Computed values

| Compound | Space group | System | experimental value | Theory | Remark | Result |
|---|---|---|---|---|---|---|
| ordered Mg₀.₅Zn₀.₅O | P-4m2 | - | - | PET-OMAD-S (machine-learned potential) | without LO-TO splitting | highest phonon wavenumber at q = 0 (without LO–TO splitting) 530 cm-1 |
| ordered Ga₀.₈Al₀.₂P₀.₈As₀.₂ | Imm2 | +1.6% (010) biaxial strain | - | r2SCAN | - | E_strain 6.110 meV/atom; ⟨σ_∥⟩ (tension positive) 2.886 GPa |
| LiNbO3-type zinc tin trioxide | R3c | +3% (11-20) biaxial strain | unstrained ZnSnO3 (R3c): band gap 3.4 eV | BLYP | - | computed bandgap 0.58 eV |
| CoTiSi | P4/nmm | - | - | r2SCAN | - | density of states within about 0.2 eV of the Fermi energy 0.747 states/eV per atom |
| RhNb | P4/mmm | - | band gap 0 eV (L1_0, a metal, no gap) | HISS | - | computed bandgap 0.00 eV |
| aluminum orthoniobate | C2/c | - | - | HSE06 | - | computed bandgap 4.46 eV |
| ScBi2SbSe2Te4 | Pm | - | - | SevenNet-0+D3(BJ) (machine-learned potential) | - | arithmetic mean of the Voigt and Reuss shear moduli 9.98 GPa; Young's modulus (Voigt–Reuss–Hill average) 27.34 GPa; max. Γ phonon freq. (computed cell) 185.4 cm-1; excess enthalpy over a mechanical mixture of Pm ScSb₃Se₂Te₄ and Pm ScBi₃Se₂Te₄ 1.295 meV/atom; ν_H 0.370 |
| wurtzite GaN | P63mc | +2% biaxial strain in the (10-10) plane, other dimensions held | - | GFN1-xTB (tight binding) | - | E_strain 7.286 meV/atom; ⟨σ_∥⟩ (tension positive) 4.274 GPa |